First-principles data

Q: What does r2SCAN give for hexagonal GdIr₃B₂ [P6/mmm]?
A: The size of the spin polarisation at Fermi level is 14 %.

Task: estimate the r2SCAN result for tetragonal Gd₂Pd₂Cd [P4/mbm].
Answer: size of the spin polarisation at Fermi level 0.0 %

Task: estimate the r2SCAN result for TiFeSi [P-62m].
Answer: size of the spin polarisation at Fermi level 29 %

Task: estimate the r2SCAN result for tetragonal CaFeN [P4₂/mmc].
Answer: size of the spin polarisation at Fermi level 0.0 %